First-principles data

[r2SCAN] InP in F-43m, N on P's site at the In core of the 90° Shockley partial, Burgers vector 1/6⟨112⟩, line along ⟨110⟩, glide plane (111), core structure: glide set, with the double-period reconstruction, one defect per 16.7 Å of line: distance from N to its nearest atom (at the core, charge 0) = 2.19 Å, Löwdin charge of N (at the core, charge 0) = -0.82 e, distance of its best site from the core's centre (charge 0) = 5.2 Å, excess Voronoi volume of its best site in the clean core (charge 0) = -1.9 %
[r2SCAN] Ge in No. 227, interstitial N at the full screw dislocation core, Burgers vector 1/2⟨110⟩, line along ⟨110⟩, core structure: glide set, reconstructed with a double period, one defect per 16.1 Å of line: distance from N to its nearest atom (at the core, charge -1) = 1.87 Å, Löwdin charge of N (at the core, charge -1) = -0.79 e, distance of its best site from the core's centre (charge -1) = 2.5 Å, excess Voronoi volume of its best site in the clean core (charge -1) = 2.6 %
[r2SCAN] SiC in No. 216, N_Si at the C-core Lomer edge dislocation, Burgers vector 1/2⟨110⟩, line along ⟨110⟩, glide plane (001), core structure: 5/7 ring, one defect per 12.3 Å of line (remark: the crystal between the cell's cores is strongly sheared): distance from N to its nearest atom (in the bulk, charge +1) = 1.68 Å, Löwdin charge of N (in the bulk, charge +1) = 0.04 e